r2SCAN meta-GGA run on bcc Nb(110) / bcc Mo(110) junction, stack given from the bottom up, maximum strain 2.4%, parallel close-packed rows (remark: an idealized interface) finished: interfacial separation between the underlying Nb and the overlying Mo = 2.26 Å, shortest Nb–Mo distance across the interface between the lower Nb and upper Mo slabs = 2.78 Å